Computed values

* hexagonal TaMoSe4 (P-6m2), neutral Se vacancy (next to 3 Mo), (0001) biaxial strain ε = -0.75%, 24-atom cell, relative to the pure elements: optB88-vdW (remark: doubtful: it includes the strain energy of another functional's geometry) ΔEf 2.9 eV